First-principles data

compound & symmetry & system & functional & remark & result \\
\hline
stibnite Sb2S3 & Pnma & Br on S's site, on the 4c site with 3 Sb neighbours at a mean 2.75 Å & HSE06 hybrid DFT & - & distance from the Br atom to its nearest neighbour, Sb (charge +1) 2.89 Å; displacement of the Br atom from the lattice site (charge +1) 0.08 Å; distance from the Br atom to its nearest neighbour, Sb (charge -1) 2.67 Å; displacement of the Br atom from the lattice site (charge -1) 0.12 Å \\
(2×1)-reconstructed Si(100) surface with each dimer atom capped by a single H & - & etch step (*Si)2(*SiH)Si• + CH3Cl(g) → (*Si)2(*SiH)SiCl + CH3(g) (the dangling bond taking Cl from CH3Cl), A$_{cell}$ = 1.18 nm² & RPBE//r2SCAN+rVV10 & r2SCAN+rVV10 missed its lab check on barriers; semilocal DFT tends to lower or remove radicals' barriers & activation barrier (from the adsorbed state) 0.19 eV; transition-state energy (relative to the separated reactants) 0.35 eV; reverse barrier (from the adsorbed products) 0.62 eV; overall barrier (largest rise from any state to a later one, desorption included) 0.35 eV \\